DFT results

[WC] (110) Sc5PdGa4 surface [P4/mmm], 4.7 Å thick film (remark: doubtful: it includes the strain energy of another functional's geometry): γ_surf = 1.44 J/m2
[HISS] (010) Ni3AgSn3 surface [Cm], 4.1 Å thick film (remark: doubtful: it includes the strain energy of another functional's geometry): γ_surf = 1.12 J/m2